1. Mg₄ZnO₅ in No. 166, neutral missing Zn atom, 40-atom cell: PBEsol0 theoretical largest energy gap near the Fermi level 4.895 eV, theoretical gap between the highest occupied and lowest unoccupied levels 0.000 eV, net μ_spin per cell 2 Bohr magnetons, maximum spin magnetic moment on a single atom 0.252 Bohr magnetons
2. θ-aluminum oxide in No. 12: DFT-PBEsol theoretical largest energy gap near the Fermi level 4.282 eV, theoretical gap between the highest occupied and lowest unoccupied levels 4.282 eV; vs experimental value: band gap = 7.4 eV (θ)
3. Na₂HgO₂ in No. 139, Li-on-Na substitution, 1 in 10: HSE06@PBE theoretical largest energy gap near the Fermi level 3.171 eV, theoretical gap between the highest occupied and lowest unoccupied levels 3.171 eV
4. SrPbGeO4 in P212121, N substituting for O (site 1 of 4), 1 in 16: DFT-PBE theoretical largest energy gap near the Fermi level 2.155 eV, theoretical gap between the highest occupied and lowest unoccupied levels 0.234 eV
5. Al₃BP₄ in No. 8, neutral missing B atom, 32-atom cell: DFT-PBE (remark: doubtful: the moment doesn't fit the electron count, so bands are partly filled on this k-mesh) theoretical largest energy gap near the Fermi level 0.928 eV, theoretical gap between the highest occupied and lowest unoccupied levels 0.000 eV
6. Cd₂SeTe in No. 160, neutral Te on the Se site, 28-atom cell: TPSS theoretical largest energy gap near the Fermi level 0.511 eV, theoretical gap between the highest occupied and lowest unoccupied levels 0.511 eV
7. rhombohedral lithium niobate in No. 161, Ti-on-Nb substitution, 1 in 8: TPSS theoretical largest energy gap near the Fermi level 3.349 eV, theoretical gap between the highest occupied and lowest unoccupied levels 0.000 eV; vs experimental value: undoped LiNbO3 (R3c): optical gap = 3.8 eV (optical absorption)
8. Zn₂TeSe in No. 115: DFT (LDA) theoretical largest energy gap near the Fermi level 0.851 eV, theoretical gap between the highest occupied and lowest unoccupied levels 0.851 eV; vs experimental value: ZnSe0.5Te0.5 (alloy, F-43m): band gap = 2.3 eV
9. Sc₂GaAlO₆ in No. 146: DFT-r2SCAN theoretical largest energy gap near the Fermi level 5.433 eV, theoretical gap between the highest occupied and lowest unoccupied levels 5.433 eV
10. SiGe in No. 156: GFN1-xTB (tight binding) theoretical largest energy gap near the Fermi level 0.292 eV, theoretical gap between the highest occupied and lowest unoccupied levels 0.292 eV; vs experimental value: Si0.5Ge0.5 (alloy, amorphous): optical gap = 1.45 eV (film, hydrogenated a-Si,Ge:H, about 50 at.% Ge, glow discharge, Tauc plot)
11. palladium diarsenide in No. 15, Pt-on-Pd substitution, 1 in 18: DFT-HSE06 theoretical largest energy gap near the Fermi level 1.030 eV, theoretical gap between the highest occupied and lowest unoccupied levels 1.030 eV
12. Ga₃Al₂As₅ in No. 8, Si-on-As substitution (site 4 of 5), 1 in 15: PBE+D3(BJ) theoretical largest energy gap near the Fermi level 0.425 eV, theoretical gap between the highest occupied and lowest unoccupied levels 0.000 eV; vs experimental value: Al0.40Ga0.60As (alloy, F-43m): band gap = 1.92 eV (film, 296 K, band-edge photoluminescence peak energy, composition by AES)
13. Mo2SSe3 in P3m1, Sc substituting for Mo (next to 6 Se), 1 in 8: PBE0 theoretical largest energy gap near the Fermi level 0.380 eV, theoretical gap between the highest occupied and lowest unoccupied levels 0.000 eV, maximum spin magnetic moment on a single atom 0.290 Bohr magnetons
14. rutile titanium dioxide in No. 136, Ge-on-Ti substitution, 1 in 8: DFT-PBE theoretical largest energy gap near the Fermi level 1.770 eV, theoretical gap between the highest occupied and lowest unoccupied levels 1.770 eV; vs experimental value: undoped TiO2 (rutile, P42/mnm): band gap = 3.1 eV
15. Si₃CO₈ in No. 5, Al-on-Si substitution (site 2 of 2), 1 in 12: HSEsol theoretical largest energy gap near the Fermi level 6.907 eV, theoretical gap between the highest occupied and lowest unoccupied levels 0.357 eV, net μ_spin per cell 1 Bohr magnetons, maximum spin magnetic moment on a single atom 0.255 Bohr magnetons
16. KNaTe in Pnma, neutral Te vacancy, 24-atom cell: DFT-PBE theoretical largest energy gap near the Fermi level 1.105 eV, theoretical gap between the highest occupied and lowest unoccupied levels 0.622 eV